According to ωB97M-V/SMD//B3LYP-D4, the aqueous peroxyacetic-acid/HF oxidation of the Si-Ge bond in Si(GeH₃)₃-GeH₃ (a SiGe cluster model) (one-step oxidation mechanism, with 3 additional explicit waters, etchant as a preformed complex at 1 M) (remark: this method missed its lab check; ωB97M-V's barriers for Ge and SiGe are far above those from measured etch rates) has a Gibbs free energy of activation ΔG‡ at 25 °C for the greatest climb from the reactants or any previously reached minimum of 125.6 kJ mol⁻¹ and a log10 of the reaction rate per bond in 1/s from the Eyring equation at 25 °C with the preassociated etchant complex at 1 M of -9.2.
At the ωB97M-V/SMD//B3LYP-D4 level, H₃PO₄ attack with Si–N bond breaking at the SiF₂-NH site of a SiF₂NH(SiH₂NH)₃ ring cluster representing silicon nitride in aqueous medium (etchant conc. 1 M, 3 added explicit waters, 2nd alternate to the lowest path located, associative type) (remark: this method missed its lab check; ωB97M-V's Si-N barriers are far below those from measured etch rates) shows a Gibbs free energy of activation ΔG‡ at 25 °C for the greatest climb from the reactants or any previously reached minimum of 61.1 kJ mol⁻¹.
According to PBE0-D3(BJ)/SMD//B3LYP-D4, the Si–O bond-breaking reaction of the SiO₂ model cluster Si(OH)F₂-OSi(OH)₃ with HO₂⁻ (O–O bond retained) in water (3 added explicit waters, c(etchant) = 1 mol/L, associative path instead of the lowest path located) (remark: this method missed its lab check) has a Gibbs free energy of activation ΔG‡ at 25 °C for the greatest climb from the reactants or any previously reached minimum of 80.5 kJ mol⁻¹.
At the PBE0-D3(BJ)/SMD//B3LYP-D4 level, the aqueous oxidation of the Ge-Si bond of Ge(SiH3)F2-SiH3 (a cluster model of SiGe) by HO2⁻ (3 further explicit waters, etchant at 1 mol/L, an alternative to the lowest path found, multistep oxidation) (remark: this method missed its lab check; rough, as a constrained structure stands in for a saddle; ωB97M-V's barriers for Ge and SiGe are far above those from measured etch rates) shows a Gibbs free energy of activation ΔG‡ at 25 °C for the greatest climb from the reactants or any previously reached minimum of 62.7 kJ mol⁻¹.